Calculated properties

Gd5O10Se2Br3 (C2/m), at 300 kelvin / DFT (r2SCAN) / single-grain lattice thermal conductivity κ_l (a axis, 100 nm grain) 0.96 W m-1 K-1 / κ_L along b in a single 100 nm grain 1.3 W m-1 K-1 / phonon thermal conductivity in the c direction inside one 100 nm grain 0.47 W m-1 K-1
VTiO3 (R-3), at 300 kelvin / r2SCAN+U / single-grain lattice thermal conductivity κ_l (a axis, 100 nm grain) 8.6 W m-1 K-1 / κ_L along b in a single 100 nm grain 8.6 W m-1 K-1 / phonon thermal conductivity in the c direction inside one 100 nm grain 10 W m-1 K-1
Bi4Te5S (Cm), at 300 kelvin / r2SCAN+rVV10 / single-grain lattice thermal conductivity κ_l (a axis, 100 nm grain) 0.31 W m-1 K-1 / κ_L along b in a single 100 nm grain 1.1 W m-1 K-1 / phonon thermal conductivity in the c direction inside one 100 nm grain 0.93 W m-1 K-1
AuLaO3 (P21/m), at 600 kelvin / DFT (r2SCAN) / single-grain lattice thermal conductivity κ_l (a axis, 100 nm grain) 2.5 W m-1 K-1 / κ_L along b in a single 100 nm grain 4.9 W m-1 K-1 / phonon thermal conductivity in the c direction inside one 100 nm grain 3.5 W m-1 K-1
As2Te5 (C2/m), at 300 K / r2SCAN+rVV10 (remark: metallic, and in good metals electrons carry most of the heat; the lattice part leaves out scattering by electrons, so may be too high) / single-grain lattice thermal conductivity κ_l (a axis, 100 nm grain) 0.61 W m-1 K-1 / κ_L along b in a single 100 nm grain 2.4 W m-1 K-1 / phonon thermal conductivity in the c direction inside one 100 nm grain 0.60 W m-1 K-1
Cs2SeBr4Cl2 (I4/mmm), at 300 K / r2SCAN+rVV10 / single-grain lattice thermal conductivity κ_l (a axis, 100 nm grain) 0.53 W m-1 K-1 / κ_L along b in a single 100 nm grain 0.53 W m-1 K-1 / phonon thermal conductivity in the c direction inside one 100 nm grain 0.73 W m-1 K-1
Fe3Si2O8 (P21/c), at 600 kelvin / r2SCAN+U / single-grain lattice thermal conductivity κ_l (a axis, 100 nm grain) 2.9 W m-1 K-1 / κ_L along b in a single 100 nm grain 3.3 W m-1 K-1 / phonon thermal conductivity in the c direction inside one 100 nm grain 3.0 W m-1 K-1
W3Dy2O12 (C2/c), at 300 kelvin / DFT (r2SCAN) / single-grain lattice thermal conductivity κ_l (a axis, 100 nm grain) 1.7 W m-1 K-1 / κ_L along b in a single 100 nm grain 1.6 W m-1 K-1 / phonon thermal conductivity in the c direction inside one 100 nm grain 1.6 W m-1 K-1
RhMn4S8 (C2/m), at 600 kelvin / DFT (r2SCAN) / single-grain lattice thermal conductivity κ_l (a axis, 100 nm grain) 2.0 W m-1 K-1 / κ_L along b in a single 100 nm grain 2.6 W m-1 K-1 / phonon thermal conductivity in the c direction inside one 100 nm grain 2.1 W m-1 K-1
In3AsSe3 (Cm), at 300 kelvin / r2SCAN+rVV10 / single-grain lattice thermal conductivity κ_l (a axis, 100 nm grain) 1.3 W m-1 K-1 / κ_L along b in a single 100 nm grain 2.8 W m-1 K-1 / phonon thermal conductivity in the c direction inside one 100 nm grain 1.2 W m-1 K-1
ZnCu2GeSe2S2 (Fmm2), at 600 kelvin / DFT (r2SCAN) / single-grain lattice thermal conductivity κ_l (a axis, 100 nm grain) 1.8 W m-1 K-1 / κ_L along b in a single 100 nm grain 1.9 W m-1 K-1 / phonon thermal conductivity in the c direction inside one 100 nm grain 1.4 W m-1 K-1
GaLaOSe2 (Pca21), at 300 kelvin / DFT (r2SCAN) / single-grain lattice thermal conductivity κ_l (a axis, 100 nm grain) 3.2 W m-1 K-1 / κ_L along b in a single 100 nm grain 1.2 W m-1 K-1 / phonon thermal conductivity in the c direction inside one 100 nm grain 3.8 W m-1 K-1
Sr3MgGe2 (Ibam), at 300 K / DFT (r2SCAN) / single-grain lattice thermal conductivity κ_l (a axis, 100 nm grain) 1.2 W m-1 K-1 / κ_L along b in a single 100 nm grain 1.1 W m-1 K-1 / phonon thermal conductivity in the c direction inside one 100 nm grain 1.3 W m-1 K-1
Al2SrSb2O7 (R32), at 600 kelvin / DFT (r2SCAN) / single-grain lattice thermal conductivity κ_l (a axis, 100 nm grain) 1.8 W m-1 K-1 / κ_L along b in a single 100 nm grain 1.8 W m-1 K-1 / phonon thermal conductivity in the c direction inside one 100 nm grain 1.4 W m-1 K-1
double perovskite PtNiLa2O6, at 300 kelvin / r2SCAN+U / single-grain lattice thermal conductivity κ_l (a axis, 100 nm grain) 3.2 W m-1 K-1 / κ_L along b in a single 100 nm grain 2.9 W m-1 K-1 / phonon thermal conductivity in the c direction inside one 100 nm grain 3.2 W m-1 K-1
RuY3O6 (R-3), at 300 kelvin / DFT (r2SCAN) / single-grain lattice thermal conductivity κ_l (a axis, 100 nm grain) 5.0 W m-1 K-1 / κ_L along b in a single 100 nm grain 5.0 W m-1 K-1 / phonon thermal conductivity in the c direction inside one 100 nm grain 3.5 W m-1 K-1
SnGeSe2 (Pmn21), at 300 kelvin / r2SCAN+rVV10 / single-grain lattice thermal conductivity κ_l (a axis, 100 nm grain) 3.5 W m-1 K-1 / κ_L along b in a single 100 nm grain 0.52 W m-1 K-1 / phonon thermal conductivity in the c direction inside one 100 nm grain 1.5 W m-1 K-1
Ca4O3F2 (C2/m), at 300 kelvin / DFT (r2SCAN) / single-grain lattice thermal conductivity κ_l (a axis, 100 nm grain) 4.6 W m-1 K-1 / κ_L along b in a single 100 nm grain 8.1 W m-1 K-1 / phonon thermal conductivity in the c direction inside one 100 nm grain 4.6 W m-1 K-1
ZrAg2BaS4 (I222), at 300 kelvin / r2SCAN+rVV10 / single-grain lattice thermal conductivity κ_l (a axis, 100 nm grain) 0.62 W m-1 K-1 / κ_L along b in a single 100 nm grain 0.55 W m-1 K-1 / phonon thermal conductivity in the c direction inside one 100 nm grain 0.57 W m-1 K-1
MgCa2AsP (Cmc21), at 300 kelvin / DFT (r2SCAN) / single-grain lattice thermal conductivity κ_l (a axis, 100 nm grain) 3.5 W m-1 K-1 / κ_L along b in a single 100 nm grain 1.7 W m-1 K-1 / phonon thermal conductivity in the c direction inside one 100 nm grain 2.3 W m-1 K-1
NdSeF (P4/nmm), at 300 kelvin / DFT (r2SCAN) / single-grain lattice thermal conductivity κ_l (a axis, 100 nm grain) 3.7 W m-1 K-1 / κ_L along b in a single 100 nm grain 3.7 W m-1 K-1 / phonon thermal conductivity in the c direction inside one 100 nm grain 3.0 W m-1 K-1
RuAlBa2O6 (R-3m), at 300 kelvin / DFT (r2SCAN) / single-grain lattice thermal conductivity κ_l (a axis, 100 nm grain) 3.4 W m-1 K-1 / κ_L along b in a single 100 nm grain 3.4 W m-1 K-1 / phonon thermal conductivity in the c direction inside one 100 nm grain 4.3 W m-1 K-1
ZnBeGe2As4 (I-42m), at 600 kelvin / DFT (r2SCAN) / single-grain lattice thermal conductivity κ_l (a axis, 100 nm grain) 7.0 W m-1 K-1 / κ_L along b in a single 100 nm grain 7.0 W m-1 K-1 / phonon thermal conductivity in the c direction inside one 100 nm grain 4.8 W m-1 K-1
kesterite SnZnAg2Te4, at 300 kelvin / r2SCAN+rVV10 / single-grain lattice thermal conductivity κ_l (a axis, 100 nm grain) 0.89 W m-1 K-1 / κ_L along b in a single 100 nm grain 0.89 W m-1 K-1 / phonon thermal conductivity in the c direction inside one 100 nm grain 0.79 W m-1 K-1